DFT results

We ran PBE0-D3(BJ) on the gas-phase reaction MoF5(NiPr2) → MoF5 + NiPr2 (remark: not checked against measurements) and found that its BDE at 298 K is 182.9 kJ mol⁻¹ and its reaction entropy at 298 K and 1 bar is 215 J/(mol K).